DFT-PBEsol run on CaLa2Mg3Pt4 in C222, #21 finished: formation energy = -0.80 eV per atom
HSEsol run on Hf2IrTa in P4/mmm, #123, (110) face, 6.9 Å film finished: calculated band gap = 0.00 eV
DFT-PBEsol run on Ta2WMoS8 in P3m1, neutral S-on-W antisite, 48-atom cell, from the pure elements (remark: doubtful: it includes the strain energy of another functional's geometry) finished: formation energy = 5.97 eV
hybrid DFT (HSE06) run on Br2O5Sb4 in P21/c, #14, V_Sb^{0} (3-fold site), 44-atom cell, from the pure elements (remark: doubtful: it includes the strain energy of another functional's geometry) finished: formation energy = 4.36 eV
vdW-DF3-opt2 run on Al3Pt2Rh, (110) film, about 8 Å thick, with Cu for the outermost Al finished: work function = 5.13 eV
MACE-MPA-0 (machine-learned potential) run on ordered Ga0.75Al0.25BN2 in Cm, #8, Ga_B^{0} (site 2 of 3), 32-atom cell, from the pure elements (remark: doubtful: it includes the strain energy of another functional's geometry) finished: formation energy = 1.87 eV
SevenNet-0 (machine-learned potential) run on Ti2Nb3N5 in I4/mmm finished: bulk modulus = 281 GPa
hybrid DFT (HSE06) run on CoNb8 in I4/mmm, #139, (100) face, 9.6 Å film (remark: doubtful: it includes the strain energy of another functional's geometry) finished: surface energy = 2.20 J/m²